Computed values

formula & space group & functional & G [GPa] & E-modulus [GPa] \\
\hline
MnCuS2 & I-42d & DFT-r2SCAN & 17 & 49 \\
Y3InC2 & Pmmn & DFT-r2SCAN & 30 & 78 \\
Y2ZnAlSiAsO2 & R3m & r2SCAN+rVV10 & 62 & 154 \\
InIr5Lu2B2 & Cmmm & DFT-r2SCAN & 84 & 221 \\
AgCuDy2 & Fm-3m & DFT-PBEsol & 36 & 93 \\
Sr7Bi3O2 & I4/mmm & r2SCAN+rVV10 & 22 & 55 \\
Be2GeO4 & I-4 & DFT-r2SCAN & 91 & 226 \\
InZnOF3 & Amm2 & r2SCAN+rVV10 & 36 & 99 \\
ScNb4C4H & I4/m & DFT-r2SCAN & 150 & 367 \\
Ge2Te3 & R-3 & r2SCAN+D4 & 9 & 23 \\
MoWSi4 & P4/mmm & DFT-r2SCAN & 202 & 468 \\
TiGe2O6 & C2/c & DFT-r2SCAN & 54 & 137 \\
Hg2K & Imma & DFT-PBEsol & 7 & 20 \\
BeYB & P-6m2 & DFT-r2SCAN & 81 & 195 \\
Ga7Rh2Co2Cr2 & R-3m & DFT-r2SCAN & 73 & 188 \\
Lu2ZrS5 & Pnma & r2SCAN+rVV10 & 51 & 129 \\